DFT results

Crystal	Space group	System	Functional	Remark	Result
YRh2Zn3	P6/mmm, hexagonal	neutral vacant Zn site (Va_Zn), 36-atom host supercell	DFT-HSE06	-	electronic DOS in a window of about ±0.4 eV centered on the Fermi energy 0.405 states/eV per atom
Mg2Sc6C	Fm-3m, cubic	neutral N interstitial defect (N_i), 36-atom host supercell	DFT (LDA)	doubtful: the average over energy may be far from the value at the Fermi level itself, and can even change the other way	electronic DOS in a window of about ±0.4 eV centered on the Fermi energy 1.163 states/eV per atom
MnFe5PtPd	Amm2, orthorhombic	Au atom occupying a Pd lattice site (Au_Pd), 1/4 substitution	DFT-r2SCAN	-	electronic DOS in a window of about ±0.4 eV centered on the Fermi energy 0.634 states/eV per atom; spin polarisation in the vicinity of the Fermi level -55.44 %; total spin moment per cell 76.51 Bohr magnetons; largest atomic spin magnetic moment 3.826 Bohr magnetons
Ba2Cu3BiO6	P4/mmm, tetragonal	neutral vacant Cu site (Va_Cu) (10-fold site), 48-atom host supercell	r2SCAN+SOC	-	electronic DOS in a window of about ±0.4 eV centered on the Fermi energy 0.494 states/eV per atom
Zr2Ti5NiSi8	Pm, monoclinic	neutral O interstitial defect (O_i), 32-atom host supercell	HISS	-	electronic DOS in a window of about ±0.4 eV centered on the Fermi energy 0.307 states/eV per atom
TaPd6Zn	P4/mmm, tetragonal	neutral vacant Zn site (Va_Zn), 32-atom host supercell	DFT-HSE06	-	electronic DOS in a window of about ±0.4 eV centered on the Fermi energy 0.408 states/eV per atom
Cr23C6	Fm-3m, cubic	Li atom occupying a Cr lattice site (Li_Cr) (12-fold site), 1/23 substitution	DFT-HSE06	-	electronic DOS in a window of about ±0.4 eV centered on the Fermi energy 0.403 states/eV per atom
D019 Ni3In	-	-	DFT-HSE06	-	electronic DOS in a window of about ±0.4 eV centered on the Fermi energy 0.367 states/eV per atom; spin polarisation in the vicinity of the Fermi level -34.78 %; largest atomic spin magnetic moment 0.671 Bohr magnetons
NbRh	P4/mmm, tetragonal	Pd atom occupying a Rh lattice site (Pd_Rh), with 6.25% palladium	DFT-HSE06	-	electronic DOS in a window of about ±0.4 eV centered on the Fermi energy 0.657 states/eV per atom
Pd2Ge	P31m	-	optB88-vdW	-	electronic DOS in a window of about ±0.4 eV centered on the Fermi energy 0.251 states/eV per atom
LaNiGa	P63/mmc, hexagonal	neutral vacant Ni site (Va_Ni), 24-atom host supercell	TM	-	electronic DOS in a window of about ±0.4 eV centered on the Fermi energy 1.038 states/eV per atom
TiV3C2Ge2	P3m1, trigonal	neutral vacant vanadium site (Va_V) (site 3 of 3), 32-atom host supercell	DFT (LDA)	-	electronic DOS in a window of about ±0.4 eV centered on the Fermi energy 0.561 states/eV per atom
Pt2CuGa	P4/mmm, tetragonal	Au atom occupying a Pt lattice site (Au_Pt), with 6.25% gold	DFT-PBEsol	-	electronic DOS in a window of about ±0.4 eV centered on the Fermi energy 0.212 states/eV per atom
La3InGe	Fmmm, orthorhombic	Zn atom occupying an In lattice site (Zn_In), 1/6 substitution	r2SCAN+SOC	-	electronic DOS in a window of about ±0.4 eV centered on the Fermi energy 0.783 states/eV per atom
CoGa2	Cmcm, orthorhombic	-	DFT-PBEsol	-	electronic DOS in a window of about ±0.4 eV centered on the Fermi energy 0.418 states/eV per atom
LaPd6Si4	P-6m2, hexagonal	Sn atom occupying a Si lattice site (Sn_Si) (9-fold site), 1/12 substitution	DFT-r2SCAN	-	electronic DOS in a window of about ±0.4 eV centered on the Fermi energy 0.424 states/eV per atom
TiZnIn2	P4/mmm, tetragonal	-	DFT-r2SCAN	-	electronic DOS in a window of about ±0.4 eV centered on the Fermi energy 0.355 states/eV per atom
Ca2BiS	R-3m	P substituting for S, 1 in 7	DFT-PBEsol	-	electronic DOS in a window of about ±0.4 eV centered on the Fermi energy 0.190 states/eV per atom
SnSi7	P21/m	Al substituting for Sn, 12.5% Al	r2SCAN+SOC	-	electronic DOS in a window of about ±0.4 eV centered on the Fermi energy 0.117 states/eV per atom
YHfNi2Al4	Amm2, orthorhombic	neutral Al on the Ni site (Al_Ni) (next to 6 Al and 3 Hf), 32-atom host supercell	DFT-HSE06	-	electronic DOS in a window of about ±0.4 eV centered on the Fermi energy 0.262 states/eV per atom
MoNi7	Fm-3m, cubic	neutral vacant Mo site (Va_Mo), 32-atom host supercell	r2SCAN+rVV10	-	electronic DOS in a window of about ±0.4 eV centered on the Fermi energy 1.083 states/eV per atom; spin polarisation in the vicinity of the Fermi level -51.43 %; total spin moment per cell 12.06 Bohr magnetons; largest atomic spin magnetic moment 0.965 Bohr magnetons
ordered In0.75Ga0.25P0.25Sb0.75	R3m, rhombohedral	neutral interstitial Ga (Ga_i), 32-atom host supercell	DFT-HSE06	-	electronic DOS in a window of about ±0.4 eV centered on the Fermi energy 0.132 states/eV per atom
Hf2Pd3In	P-3m1, trigonal	Al atom occupying an In lattice site (Al_In), 1/6 substitution	DFT-HSE06	-	electronic DOS in a window of about ±0.4 eV centered on the Fermi energy 0.455 states/eV per atom
LaNiO3	R-3c, rhombohedral	Hf atom occupying a La lattice site (Hf_La), 1/8 substitution	DFT-PBEsol	-	electronic DOS in a window of about ±0.4 eV centered on the Fermi energy 0.387 states/eV per atom; total spin moment per cell 0.000 Bohr magnetons; largest atomic spin magnetic moment 0.000 Bohr magnetons